Simulation summary

An F atom (bonded to Si of the surface; accepting an H bond from O; one of 2 alike) of reacted XeF2 (split into Xe (with no bond to the surface) and 2 × F (on Si)) on OH/H-terminated Si(100)-(2×1) (one of each per dimer, all OH on the same side of the dimer row) (adsorption density 0.85 nm⁻²) was studied in PBEsol ΔSCF on r2SCAN+rVV10 geometries (remark: not checked against measurements; other products may be lower), where its F 1s XPS chemical shift referenced to the F atom bonded to Xe in the free XeF₂ molecule equals -1.50 eV.
An F atom (bonded to O of the surface; accepting an H bond from O) of reacted F2 (split into FHO (with OH from the slab, with no bond to the surface) and F (on Si)) on α-quartz SiO2(0001) with 9.7 geminal silanols per nm² (coverage 0.70 per nm²) was studied in r2SCAN ΔSCF on r2SCAN+rVV10 geometries (remark: not checked against measurements; other products may be lower; less sure, as electrons probably drifted into a level that the hole pulls down), where its F 1s core-electron binding energy shift (ΔCEBE) relative to F bound to F in an isolated F₂ molecule equals -3.87 eV and its final-state part of ΔBE(F 1s) vs. F bonded to F in F₂(g) equals -2.62 eV.
A defect pair of a F-on-O substitution and an interstitial N atom in monoclinic HfO₂ (charge 0, on the O site with 3 Hf at 2.04 to 2.14 Å, atom: F with 3 Hf at 2.18 to 2.24 Å and 6 O at 2.28 to 2.65 Å, part of the defect) was studied in HSE06 ΔSCF on r2SCAN geometries (remark: such values missed their lab check, which had only other elements), where its ΔEB(F 1s) relative to F_O (q = +1) equals -0.79 eV.